Calculated properties

Task: estimate the LAK with a full core hole on r²SCAN geometries result for a random O atom in amorphous In-Ga-Zn-O (In:Ga:Zn = 1:2:1) (pristine structure) (remark: such values missed their lab check; a learned potential made the glass).
Answer: centroid of the O K-edge absorption (over 528 to 548 eV, with 1 eV broadening, calibrated to ZnO's measured peak, mean over the 7 sites where it's bonded to 2 In and 1 Ga) 538.51 eV, centroid of the O K-edge absorption (over 528 to 548 eV, with 1 eV broadening, calibrated to ZnO's measured peak, mean over the 6 sites where it's bonded to 2 In, 1 Ga and 1 Zn) 538.59 eV, centroid of the O K-edge absorption (over 528 to 548 eV, with 1 eV broadening, calibrated to ZnO's measured peak, mean over the 14 sites where it's bonded to 1 In and 2 Ga) 538.61 eV, centroid of the O K-edge absorption (over 528 to 548 eV, with 1 eV broadening, calibrated to ZnO's measured peak, mean over the 4 sites where it's bonded to 1 In, 2 Ga and 1 Zn) 538.82 eV, centroid of the O K-edge absorption (over 528 to 548 eV, with 1 eV broadening, calibrated to ZnO's measured peak, mean over the 8 sites where it's bonded to 1 In, 1 Ga and 1 Zn) 538.43 eV and centroid of the O K-edge absorption (over 528 to 548 eV, with 1 eV broadening, calibrated to ZnO's measured peak, mean over the 4 sites where it's bonded to 1 In, 1 Ga and 2 Zn) 538.43 eV

Q: What does LAK with a full core hole on r²SCAN geometries give for the O atom (of those within 4 Å) whose 1s level changes most at an O vacancy (charge +2) in amorphous In-Ga-Zn-O (In:Ga:Zn = 3:1:2) (remark: such values missed their lab check; a learned potential made the glass; some sites aren't minima in HSE06; some sites include a lasting rearrangement of the glass)?
A: The centroid of the O K-edge absorption (over 528 to 548 eV, with 1 eV broadening, calibrated to ZnO's measured peak, mean over the 6 sites where it's bonded to 2 In, 1 Ga and 1 Zn) is 538.46 eV, the centroid of the O K-edge absorption (over 528 to 548 eV, with 1 eV broadening, calibrated to ZnO's measured peak, mean over the 5 sites where it's bonded to 2 In and 2 Zn) is 538.24 eV, the centroid of the O K-edge absorption (over 528 to 548 eV, with 1 eV broadening, calibrated to ZnO's measured peak, mean over the 3 sites where it's bonded to 3 In) is 538.12 eV, the centroid of the O K-edge absorption (over 528 to 548 eV, with 1 eV broadening, calibrated to ZnO's measured peak, mean over the 3 sites where it's bonded to 1 In, 1 Ga and 1 Zn) is 538.32 eV, the shift of the onset of the O K-edge absorption (relative to the same atom without the defect, mean over 29 sites) is -0.12 eV and the shift of the onset of the O K-edge absorption (relative to the same atom without the defect, lowest of 29 sites) is -1.57 eV.